Simulation summary

1. bond-breaking step MoO2Cl2* → MoO2Cl* + Cl* on hydrogen-precovered molybdenum (110), 10.7 H nm⁻², supercell area of 1.12 nm²: r2SCAN+rVV10//rev-vdW-DF2 (remark: the same calculation in rev-vdW-DF2 missed its lab check on clean surfaces' barriers; the layer rearranges into a higher form than its reference, and a lower one may exist; it may split as it lands) transition-state energy relative to the adsorbed reactant 0.47 eV
2. SiH* → H* + Si* on SiCl-precovered Rh(111) (7.0 SiCl/nm²), supercell area of 1.01 nm²: optB88-vdW//rev-vdW-DF2 (remark: the same calculation in rev-vdW-DF2 missed its lab check on clean surfaces' barriers; the barrier may be too high, as the path starts above the reactants' lowest state; the layer rearranges into a higher form than its reference, and a lower one may exist) transition-state energy relative to the adsorbed reactant 0.98 eV, transition-state energy relative to the separately adsorbed products 0.85 eV
3. elementary step Al(C2H5)3* → Al(C2H5)2* + C2H5* on Al-terminated γ-phase TiAl(110): optB88-vdW//rev-vdW-DF2 (remark: the same calculation in rev-vdW-DF2 missed its lab check; it probably has a faster way to split; a reactant or product has no intact minimum) transition-state energy relative to the adsorbed reactant 0.03 eV, saddle-point energy with respect to the gaseous reactant -1.11 eV
4. elementary step cyclo[C(C(C)(CH2))CCHC(CH2)CHCH]* -> cyclo[C(C(C)(CH2))CCC(CH2)CHCH]* + H* on the Ru(10-15) surface: r2SCAN+rVV10//rev-vdW-DF2 (remark: the same calculation in rev-vdW-DF2 missed its lab check) transition-state energy relative to the adsorbed reactant 0.44 eV
5. splitting of adsorbed Ta(NH3)Br into adsorbed Ta(NH2)Br and one hydrogen adatom on the nitrogen-terminated (10-11) plane of epsilon-phase TaN: rev-vdW-DF2 (remark: this method missed its lab check) transition-state energy relative to the adsorbed reactant 0.54 eV
6. the reaction SiF(CH3)3* → Si(CH3)3* + F* on Ir(111): r2SCAN+rVV10//rev-vdW-DF2 (remark: the same calculation in rev-vdW-DF2 missed its lab check) transition-state energy relative to the adsorbed reactant 1.08 eV, saddle-point energy with respect to the gaseous reactant 0.55 eV
7. reaction Ti(cyclo[CCHCHCHCH])* → Ti* + cyclo[CCHCHCHCH]* on Si-terminated C54-TiSi2(111): RPBE//rev-vdW-DF2 transition-state energy relative to the adsorbed reactant 1.99 eV
8. cyclo[CCHCHCHCH]* + * → cyclo[CCCHCHCH]* + H* on NiSi(111) (Ni/Si-terminated): rev-vdW-DF2 (remark: this method missed its lab check) transition-state energy relative to the adsorbed reactant 0.87 eV
9. loss of one H atom from adsorbed CH2NH2 to the Co/Si-terminated CoSi2(110) surface, leaving CH2NH* and H*: RPBE//rev-vdW-DF2 transition-state energy relative to the adsorbed reactant 0.86 eV
10. reaction BC* → B* + C* on Al-terminated θ-CuAl2(001): optB88-vdW//rev-vdW-DF2 (remark: the same calculation in rev-vdW-DF2 missed its lab check; the saddle has no imaginary mode on a rigid slab; the barrier may be too low, as DFT didn't follow the whole path) transition-state energy relative to the adsorbed reactant 1.84 eV
11. splitting of surface-bound Si3H8 into surface-bound SiH3SiH2SiH2 and one hydrogen adatom on the molybdenum/silicon-terminated (110) face of tetragonal MoSi2: optB88-vdW//rev-vdW-DF2 (remark: the same calculation in rev-vdW-DF2 missed its lab check; an adsorbate has partly split; it probably has a faster way to split) transition-state energy relative to the adsorbed reactant 0.83 eV
12. decomposition of adsorbed CH2CC to adsorbed CH2C and adsorbed atomic carbon on Al-terminated Al3Ti(110): RPBE//rev-vdW-DF2 (remark: the saddle has no imaginary mode on a rigid slab) transition-state energy relative to the adsorbed reactant 1.16 eV
13. cyclo[C(CH2CH3)(O)CHCHCHCH](ad) → C5H4Et(ad) + O(ad) on cobalt (0001): optB88-vdW//rev-vdW-DF2 (remark: the same calculation in rev-vdW-DF2 missed its lab check) transition-state energy relative to the adsorbed reactant 0.30 eV
14. loss of one H atom from adsorbed CH2CH2I to the W(110) surface, leaving CH2ICH* and H*: RPBE//rev-vdW-DF2 (remark: the path may rise further; only an estimate, as no saddle converged) transition-state energy relative to the adsorbed reactant 0.07 eV
15. decomposition CH3CH2CH3* → CH3CH2CH2* + H* over Si-terminated IrSi(011), indexed with b < a < c: optB88-vdW//rev-vdW-DF2 (remark: the same calculation in rev-vdW-DF2 missed its lab check) transition-state energy relative to the adsorbed reactant 1.21 eV, saddle-point energy with respect to the gaseous reactant 0.79 eV
16. reaction SiHCl3* → SiHCl2* + Cl* on Ru/Si-terminated CsCl-type RuSi(110): rev-vdW-DF2 (remark: this method missed its lab check; it probably has a faster way to split; DFT didn't follow the whole path) transition-state energy relative to the adsorbed reactant 0.62 eV, saddle-point energy with respect to the gaseous reactant 0.23 eV